First-principles data

TaAl3 (I4/mmm), D022 structure, in tension along [110], other stresses relaxed / DFT (PBEsol) / true stress σ at a tensile strain of 1%: 2.94 GPa / true stress σ at a tensile strain of 2.5%: 6.87 GPa / true stress σ at a tensile strain of 5%: 12.2 GPa / true stress σ at a tensile strain of 7.5%: 16.4 GPa / true stress σ at a tensile strain of 10%: 19.5 GPa / true stress σ at a tensile strain of 12.5%: 21.8 GPa
ZB indium monophosphide, vacancy on the P sublattice (V(P)), total magnetic moment 1 μB for q = 0 and 0 μB for q = -1 / HISS (remark: one charge is never the lowest (negative U)) / mass-weighted atomic displacement between the relaxed 0 and -1 charge states: 6.48 amu^½ Å / max. atomic displacement, 0/-1: 0.27 angstrom
bare monoclinic WO3(001) substrate, ordered monolayer of the alcohol C4H10O (R-OH → RO* + H*, R = butyl, H* on a surface anion), surface density 3.69 molecules per nm², 2 in each cell / r2SCAN+rVV10 on rev-vdW-DF2 geometries (remark: this kind of calculation missed its lab check; such changes were mostly too negative; protons moved, so the layer isn't quite the equation's product) / coating-induced work function change Δφ from the vacuum level shift under flat-band conditions: -2.04 eV
monoclinic InGaZnO4 (indium gallium zinc oxide) (No. 10), Sn–O defect pair (Sn(Ga)–O(i)), Ga and Zn ordered in rows, charge -1, atom: Zn with 6 O at 1.88 to 2.30 Å, 1.9 Å from the defect / r2SCAN ΔSCF (remark: such values missed their lab check, which had only other elements) / ΔEB(Zn 2p) relative to the perfect crystal: -0.84 eV / Zn 2p initial-state CLS vs. defect-free bulk: -0.82 eV / final-state contribution to the Zn 2p core-level shift relative to the perfect crystal: -0.02 eV
amorphous InZnO_x (In/Zn = 1/1), In atom (bonded to 5 O; 3.67 Å from the defect) at interstitial H (charge -1; as a hydroxyl; nearest metals In at 2.3 Å, In at 2.7 Å, Zn at 2.8 Å, In at 2.8 Å and Zn at 3.0 Å) / HSE06 on r2SCAN geometries (remark: such values missed their lab check, which had only other elements; a learned potential made the glass; it may ionize in a larger cell; metals trap two of the electrons, and in HSE06 such forms are almost never as stable as charge +1; includes a lasting rearrangement of the glass) / ¹¹⁵In nuclear quadrupole coupling constant (C_Q): -173 MHz
cubic Mo (molybdenum) (No. 229), one-dimensional strain normal to (111), laterally clamped / r2SCAN meta-GGA (remark: past the first instability in r2SCAN) / strain energy at 33% tensile strain: 1049.2 meV per atom / strain energy at 36% tensile strain: 1182.5 meV per atom / strain energy at 39% tensile strain: 1314.8 meV per atom / strain energy at 42% tensile strain: 1446.6 meV per atom / strain energy at 45% tensile strain: 1577.9 meV per atom / strain energy at 48% tensile strain: 1708.8 meV per atom
gas-phase dissociative ionization e⁻ + c-C4HF7 → C4HF6 (SMILES F[C]1C(F)C(F)(F)C1(F)F) + F⁺ + 2 e⁻, parent molecule: heptafluorocyclobutane / B2GP-PLYP-D3(BJ)//ωB97X-D3(BJ) (remark: this method's mean absolute error is over its lab check's limit) / thermochemical onset at 0 K: 22.19 eV
aqueous cleavage of the Si-O bond of Si(OH)-O at a corner of the prism Si6O9, on the edge between its two triangles, whose other corners bear H (a cluster model of SiO2) by H3PO4, 1 M etchant, 3 more waters treated explicitly, associative channel / LC-ωPBE-D3(BJ)/SMD//B3LYP-D4 (remark: this method missed its lab check; the change with temperature is unreliable) / decadic logarithm of the Eyring–Polanyi rate per bond in s⁻¹ at 80 °C with etchant at 1 mol dm⁻³: -1.1 / decadic logarithm of the Eyring–Polanyi rate per bond in s⁻¹ at 160 °C with etchant at 1 mol dm⁻³: -0.6